DFT results

r2SCAN meta-GGA predicts that the (001) face of HoMnSi (Pnma, No. 62) (Ho-terminated, with Si beneath) has an outward displacement of the outermost Ho atoms relative to the slab centre of -0.08 Å.

HSE06 hybrid DFT gives the vanadium vacancy in V2O5 (Pnma, No. 62) (Wyckoff site 4c, atomic coordinates 0.37, 0.25, 0.02) (remark: further charges may be stable) an E(-/2-) - E_VBM of 2.72 eV and an E_CBM - E(-/2-) of 0.84 eV.

HSE06 hybrid DFT gives a P-on-Si substitution in Ba2AgSi3 (Fddd, No. 70) (Wyckoff site 16f, x = 0.12, y = 0.47, z = 0.12) an E(+/0) - E_VBM of 0.16 eV and an E_CBM - E(+/0) of 0.01 eV.

HSE06 hybrid DFT gives interstitial Ge in Ca2Ge3O8 (C2/m) (remark: further charges may be stable) an E(4+/2+) - E_VBM of 2.99 eV, an E_CBM - E(4+/2+) of 2.07 eV, an E(2+/+) - E_VBM of 3.53 eV, an E_CBM - E(2+/+) of 1.52 eV, an E(+/2-) - E_VBM of 4.24 eV and an E_CBM - E(+/2-) of 0.82 eV.

HSE06 hybrid DFT gives the (-111) face of PtB2S4O16 (P-1, No. 2) (O-terminated, with BO beneath, from the bulk band edges) an electron affinity χ of 3.85 eV.

PBE0 gives C on Al's site next to Cl on O's site in α-Al2O3 (R-3c) (remark: C_Al–Cl_O can rearrange into a lower defect) an E(2+/+) - E_VBM of 4.47 eV and an E(+/0) - E_VBM of 5.10 eV.

r2SCAN+rVV10 gives Ba2MgPd2 (R-3m, No. 166) an average volume per atom of 35.0 Å³/atom.

r2SCAN+rVV10 gives a chemically disordered alloy of As2Te2.667Se0.333 (C2/m, No. 12) an average volume per atom of 28.8 Å³/atom.

r2SCAN with HSE06 band edges predicts that an Al antisite on the Ga site in GaAlO3 (R32, No. 155) (in the growth limit that most favours this defect) (remark: Its formation energy is below zero at every Fermi level, so either the crystal takes up this defect in bulk, or a competing phase that would limit it isn't listed) has a midgap formation energy of -0.14 eV.

HSE06 hybrid DFT predicts that the (010) face of CdZnTe2 (Cm, No. 8) (CdZnTe2-terminated, with CdZnTe2 beneath, from the bulk band edges) has an ionization potential (IP) of 5.64 eV.

r2SCAN meta-GGA gives a neutral Si vacancy in Sr2Pt3ZnSi4 (P-4m2) (site 2g at 0 0.5 0.87, Si-rich) a formation energy of the unrelaxed defect of 2.15 eV and a change in net magnetisation of 0.0 Bohr magnetons.

r2SCAN+rVV10 predicts that the (100) surface of ZnMn2Te4 (Fd-3m) (ending in half a plane of Zn over 2 Te) has a work function φ of 5.19 eV.

r2SCAN meta-GGA gives the (100) face of ErVO4 (I41/amd, No. 141) (O-terminated, with ErVO2 beneath, from the bulk band edges) (remark: 4f levels left out) an ionization potential (IP) of 8.04 eV.

HSE06 hybrid DFT predicts that the (0001) face of TeSe2 (R-3m, No. 166) (Se-terminated, with Te beneath, from the bulk band edges) has an ionization potential (IP) of 5.55 eV.

r2SCAN with HSE06 band edges predicts that a F-on-O substitution in fergusonite LaNbO4 (C2/c, No. 15) (8f site at (0.15, 0.29, 0.66), most favorable growth conditions for the defect) has an E_f(q = +1, EF = E_VBM) of -3.11 eV, an E_f(q = 0, EF = E_VBM) of 1.07 eV and an E_f(q = -1, EF = E_VBM) of 5.73 eV.

r2SCAN+rVV10 with HSE06 band edges predicts that Te on Se's site in MgZnTeSe (R3m) (in the growth that favours it most) (remark: Its formation energy is below zero at every Fermi level, so either the crystal takes up this defect in bulk, or a competing phase that would limit it isn't listed) has a midgap formation energy of -0.11 eV.

HSE06 hybrid DFT predicts that B on Si's site next to interstitial H in 4H-SiC (P63mc) has an E(0/-) - E_VBM of 3.12 eV and an E_CBM - E(0/-) of 0.02 eV.

r2SCAN meta-GGA predicts that the (01-11) surface of VMoC (P3m1) (ending in Mo over C) has a work function φ of 4.59 eV.

r2SCAN with HSE06 band edges predicts that a Mg-on-Y substitution in YAB (YAl3(BO3)4) (R32, No. 155) (remark: further charges may be stable) has a number of unpaired electrons (q = 0) of 1 and a number of unpaired electrons (q = -1) of 0.00.

r2SCAN meta-GGA predicts that Ti3TaO8 (P2, No. 3) has an average volume per atom of 10.7 Å³/atom.

r2SCAN meta-GGA predicts that a chemically disordered alloy of Ca0.892Sr0.108O (Fm-3m, No. 225) has a heat of mixing of 13.5 meV atom⁻¹, a mixing enthalpy interaction parameter of 0.280 eV per shared site, a crystal density of 3.59 g cm⁻³ and a departure of the cell volume from Vegard's law (positive if larger) of 0.2 %.

r2SCAN meta-GGA gives the complex formed by a Ti-on-Zr substitution and a N-on-O substitution in monoclinic ZrO2 (remark: N_O–Ti_Zr(+7) may not be converged) a metastable E(7+/6+) - E_VBM of -0.24 eV.

HSE06 hybrid DFT gives the (111) face of Cu2ZnGeSe2S2 (Fmm2, No. 42) (terminated by half a layer of Zn, with S beneath, from the bulk band edges) an electron affinity χ of 4.75 eV.

HSE06 hybrid DFT predicts that Si on Ga's site next to interstitial O in beta-Ga2O3 (C2/m) has a metastable E(+/0) - E_VBM of 3.32 eV, a metastable E_CBM - E(+/0) of 0.87 eV, a metastable E(0/-) - E_VBM of 2.36 eV and a metastable E_CBM - E(0/-) of 1.82 eV.

r2SCAN with HSE06 band edges predicts that H in an interstitial position in Zn4V2O9 (P21, No. 4) (in the growth limit that most favours this defect) has a midgap formation energy of 0.03 eV.

r2SCAN meta-GGA predicts that the (100) surface of Al3O3N (Pnma) (ending in half a plane of AlON over Al2O2, AlON and Al2O2) has a surface energy of 2.60 J m⁻².

r2SCAN meta-GGA predicts that a neutral Hg vacancy in Hg2ZnS3 (P3m1) (site 1b at 1/3 2/3 0.35, Hg-rich) has a change in net magnetisation of 0.0 Bohr magnetons.

r2SCAN meta-GGA predicts that the (001) surface of Ba2In3Sn (Cm) (ending in Ba over Sn and, on the other side, ending in Ba over In) has a γ_avg of 0.37 J m⁻² and an average tensile surface stress (τ11 + τ22)/2 of 0.6 N/m.

HSE06 hybrid DFT predicts that the (0001) face of molybdenite (MoS2) (P63/mmc, No. 194) (S-terminated, with Mo beneath, from the bulk band edges) has an electron affinity χ of 4.23 eV. When MoS2 (P63/mmc) is measured, the electron affinity is 4 eV.

r2SCAN meta-GGA gives the (001) face of Zn2OS (I-42d, No. 122) (terminated by half a layer of Zn, with OS beneath) an outward displacement of the outermost Zn atoms relative to the slab centre of -0.86 Å.

HSE06 hybrid DFT gives the O vacancy in MgGa4O7 (C2/c, No. 15) (atomic position 4e: 0, 0.45, 0.25) (remark: further charges may be stable) an E(2+/0) - E_VBM of 2.97 eV and an E_CBM - E(2+/0) of 1.53 eV.

r2SCAN with HSE06 band edges gives H in an interstitial position in Sr9Cu2Zn4O14 (C2/m, No. 12) an E(+/-) - E_VBM of 2.47 eV and an E_CBM - E(+/-) of 1.16 eV.